Calculated properties

We ran HSE06 on Ni2HfSi (space group P63/mmc) and found that its computed electronic band gap is 0.0 eV. When C6H2NF5 (space group Cc) is calculated with r2SCAN+rVV10, the electron effective mass along a direction 6° from the reciprocal axis c* is 0.85 m0 and the electron mass transverse to that direction is 0.57 m0. When the barium copper sulfide BaCu2S2 (space group I41/amd) is calculated with r2SCAN, the energy separation ΔE to the next valence band is 0.00 eV. When Tl4PaNp3O12 (space group R-3) is calculated with r2SCAN+U, the fully spin-polarised energy range at the top of the valence band is 0.66 eV and the energy separation between the spin-up and spin-down conduction band minima is 0.49 eV.